First-principles data

Compound, System, Method, Remark, Result
monoclinic ZrO2, "point defect B(Zr), charge state -1, off-site B (interstitial–vacancy-like), free-carrier scattering neglected, defect concentration 1×10²⁰ cm⁻³, directionally averaged", PBEsol (partly with r²SCAN force constants) + T-matrix and Boltzmann transport, the same calculation in r2SCAN missed its lab check on dopants that give free carriers; the host's anharmonic force constants fit less well than usual, κ_lat at 300 K with the defects modeled as pure mass disorder 10.3 W/mK
amorphous In-Ga oxide (In:Ga = 1:1), "O atom (bonded to 2 In and 1 Ga; to 3 In and 1 Ga without the defect; 1.46 Å from the defect) at interstitial H (charge +1; as a hydroxyl; nearest metals Ga at 2.4 Å, In at 2.7 Å, Ga at 2.8 Å, In at 2.9 Å and In at 3.1 Å)", LAK on r²SCAN geometries, such values missed their lab check; a learned potential made the glass; includes a lasting rearrangement of the glass, C_Q(¹⁷O) 2.33 MHz
"Sc-doped m-Hf0.25Zr0.75O2 (P21/c), 6.25 cat% Sc, with 1.56% compensating O vacancies", "σ = 0, single SQS configuration, Zr23Hf7Sc2O63", DFT-r2SCAN, not checked against measurements, "smallest of the three pseudocubic lattice parameters 5.149 Å; pseudocubic lattice parameter bpc, with apc ≤ bpc ≤ cpc 5.205 Å; longest pseudocubic lattice parameter 5.319 Å"
amorphous In-Ga-Zn oxide (In:Ga:Zn = 5:1:3), "O atom (bonded to 2 In and 2 Zn; 3.36 Å from the defect) at an O vacancy holding one H (charge +1; as H on metal; the missing O was bonded to 3 In and 1 Zn; nearest metals Zn at 1.6 Å, In at 2.1 Å, In at 2.6 Å, Zn at 3.0 Å and In at 3.0 Å)", DFT-r2SCAN, such values missed their lab check; a learned potential made the glass, C_Q(¹⁷O) 1.36 MHz; EFG asymmetry parameter η 0.44